Task: estimate the r2SCAN meta-GGA result for PdCrTiO6 in P42nm (at 300 K).
Answer: lattice contribution to the thermal conductivity along a within one grain of size 100 nm 4.7 W/(m·K), intragrain lattice thermal conductivity along b for a grain size of 100 nm 4.7 W/(m·K) and intragrain lattice thermal conductivity along c for a grain size of 100 nm 3.4 W/(m·K)

Q: What does HSE06+SOC give for MgSnSb2 in I-42d?
A: The a-axis electrical conductivity per relaxation time σ/τ of the undoped material at 600 K is 0.00061 ×10¹⁸ per Ω m s, the a-axis electrical conductivity per relaxation time σ/τ of the undoped material at 900 K is 0.022 ×10¹⁸ per Ω m s, the undoped electrical conductivity over relaxation time along the c axis at 600 K is 0.00060 ×10¹⁸ per Ω m s and the undoped electrical conductivity over relaxation time along the c axis at 900 K is 0.021 ×10¹⁸ per Ω m s.

Task: estimate the r²SCAN+SOC result for holes in Pt3Ge in I4/mcm (remark: The undoped crystal's own electrons and holes change the coefficient by 10 μV/K or more up to 10²¹ per cm³ at 300 K, up to 10²¹ at 600 K and up to 10²¹ at 900 K, and the second set's often at heavier doping and lower temperature too. Those values hang on the overlap, and on giving electrons and holes the same relaxation time. HSE06 gives these bands no gap).
Answer: S at carrier concentration 1e+18 cm⁻³ and T = 600 K 31 uV/K, S at carrier concentration 1e+19 cm⁻³ and T = 600 K 32 uV/K, S at carrier concentration 1e+20 cm⁻³ and T = 600 K 39 uV/K and S at carrier concentration 1e+21 cm⁻³ and T = 600 K 75 uV/K

Q: What does HSE06+SOC give for electrons in SrCrO4 in P21/c (remark: The electrons are so heavy that they may hop rather than move in bands, which the calculation assumes)?
A: The peak relaxation-time-normalized power factor at 300 K is 15 ×10¹⁰ W/(m K² s), the peak relaxation-time-normalized power factor at 600 K is 15 ×10¹⁰ W/(m K² s) and the peak relaxation-time-normalized power factor at 900 K is 13 ×10¹⁰ W/(m K² s).